We ran PBE0-D3(BJ) on gaseous WF5(NHtBu) and found that its dipole moment is 5.24 D, its HOMO energy is -8.51 eV, its calculated HOMO-LUMO gap is 4.76 eV, its zero-point energy is 395.1 kJ/mol, its standard entropy at 298 K is 494 J/(mol K) and its harmonic wavenumber of the strongest infrared band is 676 cm-1.
We ran ωB97M(2)//PBE0-D3(BJ) on the gas-phase reaction SeH(NHtBu) → SeH + NHtBu (remark: not checked against measurements) and found that its bond dissociation enthalpy at 298 K is 229.7 kJ/mol.
We ran PBE0-D3(BJ)//ωB97X-D3(BJ) on the gas-phase dissociative ionization e⁻ + GaMe → Ga + CH3⁺ + 2 e⁻ (remark: not checked against measurements) and found that its thermochemical threshold energy at 0 K is 12.60 eV.
When interstitial Cr in Si-I is calculated with r2SCAN with HSE06 band edges (remark: a lower state may be missing; less sure for a partly filled d or f shell), the transition level above valence band (+1/0) is 0.93 eV and the transition level below conduction band (+1/0) is 0.21 eV. As measured, Si (Fd-3m) has a defect level above the valence band of 0.95 eV (for Cr, donor (0/+), interstitial) and a defect level below the conduction band of 0.22 eV (for Cr, donor, 0/+, interstitial).
We ran r2SCAN ΔSCF on the mean line of the regular Ti atoms inside the electrode in a stack of a-HfO2/a-SiO2 between TiN(001) electrodes with 1.7 extra O atoms per nm² (remark: one small model of the interface) and found that its core-level Ti 2p3/2 binding energy (from the Fermi level, calibrated to one measured line) is 455.13 eV.
We ran LDA on (Zn, Ta) co-doped SrTiO3 perovskite (1 Zn and 2 Ta on Ti sites per 4 f.u.) (lowest-energy config. found, stress = 0, SG P-1, pseudocubic a ≤ b ≤ c) (remark: not checked against measurements; functionals disagree on whether it's polar; omits the quantum motion that keeps real SrTiO3 non-polar; includes local shifts around the defects) and found that its ionic polarization from formal charges is 0.0 μC/cm².
We ran transition-state theory with Eckart tunneling on PBE0-D3(BJ)//ωB97X-D3(BJ) on the gas-phase ligand exchange Cu(iPr-amd) + AlH(CH3)2 → CuH + Al(iPr-amd)(CH3)2 (iPr-amd: N,N'-diisopropylacetamidinate) (remark: not checked against measurements; in ωB97M-V at 300 °C it's limited by collisions, so only an upper bound; overstated, as the saddle lies below the reactants) and found that its log10 of the rate constant in cm³ molecule⁻¹ s⁻¹ (100 °C, high-pressure limit) is -9.5, its log10 of the rate constant in cm³ molecule⁻¹ s⁻¹ (200 °C, high-pressure limit) is -9.4, its log10 of the rate constant in cm³ molecule⁻¹ s⁻¹ (300 °C, high-pressure limit) is -9.4 and its log10 of the rate constant in cm³ molecule⁻¹ s⁻¹ (400 °C, high-pressure limit) is -9.4.
When the reaction Mo(PhEt)2 → C16H19Mo* + H* (by C-H scission; Mo(PhEt)2 = bis(ethylbenzene)molybdenum) at a full inhibitor layer of ethanol (bound by EtOH → C2H5O* + ½ H2; 6.7 per nm²), less one molecule per cell, on bare W(110) (1.48 nm² cell) is calculated with r2SCAN+rVV10 (remark: not checked against measurements; the inhibitors move aside, over an unknown barrier; the reference layer relaxed to a lower form), the reaction energy (from the separated reactants to the adsorbed products) is -0.35 eV.
We ran rev-vdW-DF2 on CH3CH(O)CH2NC* ⟶ CH2CH(O)CH2NC* + H* at the Ni-terminated (100) facet of δ-phase Ni2Si (lattice constants b < a < c) and found that its C-H distance in the transition state (breaking bond) is 1.70 Å, its magnitude of the transition state's imaginary frequency (rigid slab) is 782 cm-1, its net Bader charge on the adsorbate in the transition state is -1.04 e and its zero-point correction to the forward barrier is -0.14 eV.
When the process HF + SiF(CH2SiH3)3 → SiH3(CH3) + SiF2(CH2SiH3)2 in the aqueous phase (undissociated species, c = 1 mol/L, pure H2O as implicit solvent only) is calculated with PBE0-D3(BJ)/SMD//B3LYP-D4 (remark: checked against only a few measurements; the continuum hydrates HF too weakly), the Gibbs energy of reaction at 25 °C is -121.5 kJ/mol.
When the reactant complex of the gas-phase reaction Ru(dmbd)(CO)2 + Si(NH2)(OSiH3)3 → RuH(NHSi(OSiH3)3)(dmbd)(CO)2 (singlet; second reactant: a molecular model of an amino group on oxide; surface modeled: silicon oxynitride; dmbd: 2,3-dimethylbutadiene) is calculated with ωB97M-V//ωB97X-D3(BJ) (remark: not checked against measurements), the enthalpy at 298 K relative to the separated reactants is -104.1 kJ/mol.
When the band of the antisymmetric N-H stretch of weakly hydrogen-bonded NH2 bonded to Al (4 modes per cell) at the reacting site after the step N-H* + MoO2Cl2 → N-MoO2Cl* + HCl on (10-10) face of AlN whose topmost Al atoms each carry one NH2 and whose topmost N atoms each carry one H (cell area 0.9 nm²) is calculated with r2SCAN+rVV10 (remark: the product may have lower forms), the mean length of the stretching bonds is 1.015 Å, the Cartesian force constant between the bond's two atoms (along the bond) is 40.8 eV/Å² and the hydrogen-bond length from H to N or O is 2.31 Å.
We ran ωB97M-V without VV10//ωB97X-D3(BJ) on gaseous GaH(NMe3) (name: hydrido(trimethylamine)gallium) and found that its dipole moment is 3.86 D.
When a C atom (bonded to H and 2 C, and to Si of the surface; one of 3 alike) of intact adsorbed aniline on bare Pnma-NiSi(010) (shortest cell edge along b) (0.89 nm⁻² coverage) is calculated with RPBE ΔSCF on r2SCAN+rVV10 geometries (remark: its lab check passed, but had no case like this; the thin slab distorts; the surface is metastable, as it has a lower form), the core-level C 1s binding energy (from the Fermi level, calibrated to one measured line) is 284.78 eV.
When an O atom (bonded to 4 Zn; 3.51 Å from the defect) at an O vacancy (charge 0; the missing O was bonded to 1 In and 3 Zn; nearest metals Zn at 1.6 Å, Zn at 1.8 Å, In at 1.9 Å, Zn at 3.1 Å and Zn at 3.2 Å) in amorphous In-Zn oxide (In:Zn = 1:3) is calculated with LAK on r2SCAN geometries (remark: such values missed their lab check; a learned potential made the glass; it may ionize in a larger cell), the quadrupole coupling C_Q of ¹⁷O is -3.17 MHz.
We ran HSE06 on r2SCAN geometries on an O atom (bonded to 1 In and 3 Zn; 3.56 Å from the defect) at interstitial H (charge +1; as a hydroxyl; nearest metals Zn at 2.4 Å, Zn at 2.6 Å, Zn at 2.6 Å, In at 2.7 Å and Zn at 2.8 Å) in amorphous In-Zn oxide (In:Zn = 1:2) (remark: such values missed their lab check; a learned potential made the glass) and found that its quadrupole coupling C_Q of ¹⁷O is 3.16 MHz.
When monoclinic (P21/c) Hf0.5Zr0.5O2 with Sc on 6.25% of the cation sites and compensating vacancies on 1.56% of the O sites (clamped to the polar phase's (001) plane at -3% biaxial strain, in its own lowest orientation, one quasi-random Hf15Zr15Sc2O63 cell) is calculated with LDA (remark: not checked against measurements), the calculated band gap (counting any defect levels) is 3.53 eV.
We ran PBEsol + dilute-defect thermodynamics with r2SCAN vibrations on interstitial Al in Al2Y (Fd-3m) (in an open site, not as a dumbbell, lowest such form found) (remark: not checked against measurements) and found that its log10 of the equilibrium concentration per lattice site at 400 °C (stoichiometric crystal) is -25.0, its log10 of the equilibrium concentration per lattice site at 400 °C (0.2 at.% excess Al) is -22.2 and its log10 of the equilibrium concentration per lattice site at 400 °C (0.2 at.% excess Y) is -27.9.
When S substituting for Si at the coincidence interface of tetragonal MoSi2(110) with β-Si3N4(0001) (1 solute per 0.53 nm², 3:1 surface unit cell match, twist angle 29.9°, Si3N4 strain 3.1% and 2.8%) is calculated with r2SCAN (remark: not checked against measurements; an idealized interface, with no sites tried inside the Si3N4; the fracture surfaces are metastable), the free-surface segregation energy from a substitutional site in bulk MoSi2 (negative if bound) (solute on the MoSi2 fracture surface) is -1.77 eV.
We ran ωB97M-V//ωB97X-D3(BJ) on the gas-phase dissociative ionization e⁻ + ZnMe(OH) → Zn(OH) + CH3⁺ + 2 e⁻ (remark: not checked against measurements) and found that its thermochemical threshold energy at 0 K is 13.00 eV.
When RuCp2 adsorbed on a free monolayer of h-BN (adsorbed as the whole molecule, 0.74 per square nanometre) is calculated with RPBE-D3//r2SCAN+rVV10 (remark: not checked against measurements), the adsorption energy (negative if bound) is -0.46 eV.
When the surface reaction cyclo[CH(SiI3)CHCHCHCH]* → cyclo[CH(SiI2)CHCHCHCH]* + I* on a C54-TiSi2(111) surface terminated by Si is calculated with r2SCAN+rVV10//rev-vdW-DF2 (remark: the same calculation in rev-vdW-DF2 missed its lab check; the barrier may be too low, as DFT didn't follow the whole path), the activation barrier from the adsorbed reactant is 0.89 eV and the energy of the transition state relative to the gas-phase reactant is -0.09 eV.
When one rhenium atom on free-standing graphene with a double vacancy whose 4 edge atoms are replaced by nitrogen (at its adsorption site) is calculated with r2SCAN+rVV10, the Bader charge of Re is 1.58 e, the Hirshfeld moment of Re is 2.64 μB, the net spin moment is 3 μB and the shortest Re-N distance is 1.98 Å.
When an O atom (in C4H12NO3Si; bonded to 2 O) of the adsorbed product of the step O-SiMe2(NMe2)* + O3 → O-SiMe2(NMeCH2-OOOH)* (earlier: SiMe2(NMe2)2 binds at O-H and loses NMe2 as HNMe2) on (101) face of alpha-cristobalite SiO2 carrying 4.9 hydroxyls per square nanometre as single silanols (0.61 nm⁻² coverage) is calculated with HSE06 ΔSCF on r2SCAN+rVV10 geometries (remark: its lab check passed, but had no case like this; the product may have lower forms; less sure, as electrons probably drifted into a level that the hole pulls down), the core-level O 1s binding energy (from the vacuum level of the adsorbate-free surface, calibrated to one measured line) is 541.03 eV and the core-level O 1s binding-energy shift (relative to the substrate's own line) is 3.08 eV.
When a surface N atom (bonded to 2 H and Si, and to Hf of the adsorbate; level with the adsorbate-free surface's top heavy atom) beside intact adsorbed HfI4 on NH2/NH-terminated a-Si3N4 (4.3 NH2 nm⁻², 4.3 NH nm⁻²) (0.86 nm⁻² coverage) is calculated with r2SCAN on r2SCAN+rVV10 geometries (remark: one small patch, and a learned potential made the glass; the surface is metastable, as it has a lower form; at best metastable, as a reacted form is lower), the Bader charge of N (ground state) is -1.64 e and the Bader charge of N (with the core hole, counting its charge) is -1.47 e.
We ran scalar-relativistic MP2 on an isolated pair of neutral Ca and W atoms (lowest electronic state found, classical scattering by the repulsive part of the potential, by centre-of-mass energy) (remark: not checked against measurements; less sure, as one determinant describes the pair poorly) and found that its momentum-transfer cross section (at 100 eV) is 4.16 Å², its momentum-transfer cross section (at 300 eV) is 2.62 Å² and its momentum-transfer cross section (at 1000 eV) is 1.45 Å².
When gas-phase negative ion formation via e⁻ + WF5Cl → WF5⁻ + Cl is calculated with ωB97M-V//ωB97X-D3(BJ) (remark: not checked against measurements), the thermochemical threshold energy at 0 K is 0.76 eV.
We ran ωB97M-V//ωB97X-D3(BJ) on the gas-phase ion-pair formation e⁻ + SnFBr → SnBr⁺ + F⁻ + e⁻ (remark: not checked against measurements) and found that its thermochemical threshold energy at 0 K is 8.79 eV.
When AlHBr* on Mo(110) is calculated with RPBE//rev-vdW-DF2 (remark: the same calculation in rev-vdW-DF2 missed its lab check; a bond is so stretched that an adsorbate may be little more than its pieces; some starts fell apart, so it may be short-lived), the formation energy (against Al(s) and HBr(g)) is -2.13 eV.
When N replacing C neighboring interstitial H in 4H-SiC (C_k site, net magnetic moment 0 μB when the charge is +2 and 1 μB when it is +1) is calculated with HSE06 + one-dimensional multiphonon theory (remark: a lower electronic state was found; it has rearranged away from the named sites; one charge is never the lowest (negative U); the pair isn't bound at some charges; one vibration describes it poorly; such values missed their lab check badly, and real capture can be far faster), the direct multiphonon capture cross-section at 300 K (hole capture at charge +1) is 1.2e-19 cm², the direct multiphonon capture cross-section at 150 K (hole capture at charge +1) is 1.4e-20 cm², the direct multiphonon capture cross-section at 450 K (hole capture at charge +1) is 5.1e-19 cm², the direct multiphonon capture coefficient at 300 K (hole capture at charge +1) is 1.1e-12 cm³/s and the activation energy of the capture cross-section near 300 K (hole capture at charge +1) is 0.09 eV.
We ran RPBE on rescaled r2SCAN geometries on H_i diffusion in TaN (P-6m2) (remark: not checked against measurements) and found that its migration barrier for diffusion along [001] (without zero-point energy) is 1.63 eV and its migration barrier for diffusion along [001] (with zero-point energy from r2SCAN) is 1.52 eV.
We ran PBEsol on r2SCAN geometries on glide by [001] on the (110) slip plane of AlCo (Pm-3m) (ε_xx = ε_yy = +2%, with x and y in the plane) (remark: not checked against measurements) and found that its unstable stacking fault energy (relaxed only along the normal) is 1953 mJ/m².